Simulation summary

HSE predicts that a complex of a substitutional Te atom and a substitutional Au atom in Si (charge 0, spin 1/2, about Cs symmetry, nucleus: Au with 3 Si at 2.35 to 2.38 Å and 1 Te at 2.75 Å, part of the defect and with the most spin) (remark: transition-metal guests' couplings missed their lab check; the orbital term is left out, and may be large) has a ¹⁹⁷Au principal hyperfine coupling constant of smallest magnitude of -4.13 MHz, an A(¹⁹⁷Au) principal value (second largest in magnitude) of -61.7 MHz, an A(¹⁹⁷Au) principal value (largest in magnitude) of -70.0 MHz and a core-polarisation part of the ¹⁹⁷Au Fermi-contact coupling of -5.10 MHz.
HSE predicts that a substitutional Au impurity at the Si site in 4H-SiC (4H polytype, charge -2, spin 1/2, on the hexagonal site of Si, about Cs symmetry, nucleus: Au with 4 C at 2.14 to 2.17 Å, part of the defect and with the most spin) (remark: transition-metal guests' couplings missed their lab check; the orbital term is left out, and may be large) has a ¹⁹⁷Au principal hyperfine coupling constant of smallest magnitude of -23.7 MHz, an A(¹⁹⁷Au) principal value (second largest in magnitude) of -74.9 MHz, an A(¹⁹⁷Au) principal value (largest in magnitude) of -96.6 MHz and a core-polarisation part of the ¹⁹⁷Au Fermi-contact coupling of -25.1 MHz.